Simulation summary

C40 NbSi2 in P6222 by HISS → lowest zone-center optical phonon frequency (negative if imaginary) 154.0 1/cm
AgGaTe2 in I-42d, -2.25% uniaxial strain parallel to [110] by optB88-vdW (remark: doubtful: the pseudopotential, basis or grid may have caused an error) → lowest zone-center optical phonon frequency (negative if imaginary) 17.36 1/cm
YRuAl in P-62m by HSEsol → lowest zone-center optical phonon frequency (negative if imaginary) 93.96 1/cm
CuMnAs in P4/nmm, -2% isotropic strain within the (001) plane by GGA-PBEsol (remark: not the ground state) → lowest zone-center optical phonon frequency (negative if imaginary) 72.76 1/cm
Ni2Ge in P63/mmc, +2% biaxial strain in the (0001) plane, other dimensions held by r²SCAN → lowest zone-center optical phonon frequency (negative if imaginary) 81.12 1/cm
CoPt in R-3m by PET-OMat-S (machine-learned potential) → lowest zone-center optical phonon frequency (negative if imaginary) 55.74 1/cm
KReCl6 in R-3 by GGA-PBEsol → lowest zone-center optical phonon frequency (negative if imaginary) 40.46 1/cm
MgCdPd3Si in R3m, +0.8% uniaxial strain parallel to [1-100] by MACE-MPA-0 (machine-learned potential) → lowest zone-center optical phonon frequency (negative if imaginary) -38.53 1/cm
Zn5STe4 in Imm2 by r²SCAN → lowest zone-center optical phonon frequency (negative if imaginary) 45.35 1/cm, lattice thermal conductivity at 300 K, averaged over x, y and z 8.441 W/m-K, mean phonon thermal conductivity κ_ph at 300 K, excluding phonon-isotope scattering 8.693 W/m-K
BiSeBr in P63mc, +2.25% biaxial strain in the (0001) plane, other dimensions held by PET-MAD-S 1.6+D3(BJ) (machine-learned potential) → lowest zone-center optical phonon frequency (negative if imaginary) 17.70 1/cm
K2Na2PbO4 in C2/m by SevenNet-l3i5+D3(BJ) (machine-learned potential) → lowest zone-center optical phonon frequency (negative if imaginary) 92.46 1/cm
LiRh2In in Fm-3m by GGA-PBEsol → lowest zone-center optical phonon frequency (negative if imaginary) 138.6 1/cm
SnGe7 in P-4m2 by GGA-PBEsol → lowest zone-center optical phonon frequency (negative if imaginary) 50.86 1/cm
InVO4 in Cmcm, sheared by +1.5% between the [010] and [001] axes by GGA-PBEsol → lowest zone-center optical phonon frequency (negative if imaginary) 101.7 1/cm
LaIrPt in P-6m2 by PET-OMat-S (machine-learned potential) → lowest zone-center optical phonon frequency (negative if imaginary) 72.17 1/cm
MgO in Fm-3m, sheared by +1.5% between the [001] and [110] axes by GGA-PBEsol → lowest zone-center optical phonon frequency (negative if imaginary) 386.9 1/cm, average high-frequency dielectric constant 3.246, directionally averaged long-wavelength refractive index 1.802 [experiment: unstrained MgO (Fm-3m): electronic permittivity = 2.95 (square of refractive index), refractive index = 1.736 (mean index)]
L12 Ni3Fe, +1.2% isotropic strain within the (001) plane by r²SCAN → lowest zone-center optical phonon frequency (negative if imaginary) 201.0 1/cm
Cr3N in P6322 by r²SCAN → lowest zone-center optical phonon frequency (negative if imaginary) 133.5 1/cm
ZrTaSn2S8 in C2/m by GGA-PBEsol → lowest zone-center optical phonon frequency (negative if imaginary) -47.32 1/cm
HfZrSnS6 in R3, at p = 1 GPa by rVV10 → lowest zone-center optical phonon frequency (negative if imaginary) 41.59 1/cm
Bi2InO4F in C2/m by r²SCAN → lowest zone-center optical phonon frequency (negative if imaginary) 56.38 1/cm, average high-frequency dielectric constant 5.365, directionally averaged long-wavelength refractive index 2.316
CaAuZn2Sn in I4mm by r²SCAN → lowest zone-center optical phonon frequency (negative if imaginary) 44.28 1/cm
CoSn2 in Fm-3m, +1% isotropic strain within the (001) plane by MACE-MPA-0 (machine-learned potential) → lowest zone-center optical phonon frequency (negative if imaginary) 139.7 1/cm
rutile SnO2 in P42/mnm, under uniaxial strain of -3% in the [001] direction, other dimensions fixed by MACE-MPA-0 (machine-learned potential) → lowest zone-center optical phonon frequency (negative if imaginary) 89.18 1/cm